[TM] AlB2-type CrB2 (P6/mmm): net moment = 0.5 μB/atom
[LDA] AuMnF₆ (R3̄): net moment = 0.2 μB/atom
[PBEsol] Co₆Ti₄ScLu (I4/mmm): net moment = 0.0 μB/atom
[r2SCAN] Ir₇Fe (Fm3̄m), at 15 GPa (remark: not the ground state): net moment = 0.6 μB/atom